First-principles data

- melt-quenched amorphous InGaZnO4 (quench rate 3 K/ps), In atom (bonded to 6 O; 3.43 Å from the defect) at an O vacancy (charge +2; the missing O was bonded to 1 In, 1 Ga and 2 Zn; nearest metals Zn at 2.1 Å, Zn at 2.2 Å, Ga at 2.2 Å, In at 2.3 Å and Ga at 2.9 Å): HSE06 on r2SCAN geometries (remark: such values missed their lab check, which had only other elements; a learned potential made the glass) indium-115 quadrupolar coupling C_Q -160 MHz
- amorphous In2O3, In atom (bonded to 4 O; 2.77 Å from the defect) at an O vacancy (charge +2; the missing O was bonded to 3 In; nearest metals In at 2.4 Å, In at 2.6 Å, In at 2.8 Å, In at 3.8 Å and In at 3.9 Å): HSE06 on r2SCAN geometries (remark: such values missed their lab check, which had only other elements; a learned potential made the glass) indium-115 quadrupolar coupling C_Q 431 MHz
- amorphous indium gallium zinc oxide with an atomic ratio of In:Ga:Zn = 3:1:1, In atom (bonded to 6 O at 2.13 to 2.61 Å), defect-free quenched configuration #4: LAK on r2SCAN geometries (remark: such values missed their lab check, which had only other elements; a learned potential made the glass) indium-115 quadrupolar coupling C_Q 227 MHz
- amorphous In-Ga oxide (In:Ga = 3:1), In atom (bonded to 5 O; 2.32 Å from the defect) at an O vacancy (charge +2; the missing O was bonded to 4 In; nearest metals In at 2.0 Å, In at 2.2 Å, In at 2.3 Å, In at 3.0 Å and Ga at 3.2 Å): HSE06 on r2SCAN geometries (remark: such values missed their lab check, which had only other elements; a learned potential made the glass) indium-115 quadrupolar coupling C_Q 171 MHz
- amorphous In-Ga-Zn oxide (In:Ga:Zn = 2:1:1), In atom (bonded to 5 O; to 6 O without the defect; 2.23 Å from the defect) at an O vacancy (charge +2; the missing O was bonded to 2 In and 2 Ga; nearest metals In at 2.2 Å, In at 2.5 Å, Ga at 2.5 Å, Ga at 2.6 Å and In at 3.0 Å): r²SCAN (remark: such values missed their lab check, which had only other elements; a learned potential made the glass; includes a lasting rearrangement of the glass) indium-115 quadrupolar coupling C_Q 258 MHz, asymmetry ηQ of the quadrupole coupling tensor 0.10
- amorphous indium gallium zinc oxide with an atomic ratio of In:Ga:Zn = 4:2:3, In atom (bonded to 5 O; to 6 O without the defect; 2.60 Å from the defect) at an O vacancy (charge +2; the missing O was bonded to 4 In; nearest metals In at 2.3 Å, In at 2.3 Å, In at 2.6 Å, In at 2.6 Å and In at 3.3 Å): LAK on r2SCAN geometries (remark: such values missed their lab check, which had only other elements; a learned potential made the glass) indium-115 quadrupolar coupling C_Q -254 MHz